Calculated properties

* amorphous HfO2 on amorphous In2O3, O atom (bonded to 3 In at 2.02 to 2.05 Å; 3.1 Å from the defect's centre; 3.0 Å into the amorphous In2O3 from the interface) at an In vacancy with added 3 H (charge +2; 3.5 Å into the amorphous In2O3 from the interface) in a stack: PBEsol ΔSCF on HSE06 geometries (remark: atoms' shifts narrowly missed their lab check; one small model of the interface; includes a wider rearrangement of the stack) O 1s core-level shift with respect to the mean binding energy in the interior of a-In₂O₃ without the defect -0.40 eV, initial-state O 1s CLS vs. the mean line of the defect-free a-In₂O₃ interior -0.63 eV, final-state shift ΔEFS(O 1s) vs. the mean line inside a-In₂O₃ without the defect 0.23 eV